Calculated properties

1. intermetallic Pt$_{2}$Ni$_{3}$Cu, (001)-oriented film, film thickness ca. 12 Å, Miller indices {101} in the underlying tetragonal lattice, Ir substitution at the outermost Ni positions: LDA (remark: doubtful) magnetization M 0.20 μB per atom
2. fcc Co (001) surface, 3.5 Å thin film: GGA-PBEsol magnetization M 1.79 μB per atom
3. tetragonal AsFeSY (100) surface (space group P4/nmm), 6.7 Å thin film: GGA-PBE magnetization M 0.54 μB per atom
4. GdAl2GaO6 (space group Cm): LAK magnetization M 0.70 μB per atom
5. CsCl-type CoFe (110) surface, 4.0 Å thin film: GGA-PBE magnetization M 2.23 μB per atom
6. intermetallic Fe$_{3}$Sn, (0001)-oriented film, ~8 Å thick: GGA-PBEsol magnetization M 1.68 μB per atom
7. orthorhombic intermetallic Fe$_{2}$CoNi (100) surface (space group Pmma), 7.0 Å thin film: GGA-PBEsol magnetization M 1.92 μB per atom
8. orthorhombic titanium vanadium oxide (TiV$_{3}$O$_{8}$) (space group Immm): HSE06 magnetization M 0.25 μB per atom
9. orthorhombic intermetallic Co$_{2}$Ni$_{2}$CuPd$_{3}$ (space group Pmm2): GGA-PBEsol magnetization M 0.73 μB per atom
10. monoclinic intermetallic FeCo$_{3}$ (001) surface (space group P2/m), 8.1 Å thin film: GGA-PBEsol magnetization M 1.88 μB per atom
11. iron boride (FeB), (001)-oriented film, roughly 7 Å in thickness, outermost B sites occupied by Ga: RPBE magnetization M 0.67 μB per atom
12. MnZn (space group Pm-3m), (110) surface, 4.2 Å film: LDA magnetization M 1.53 μB per atom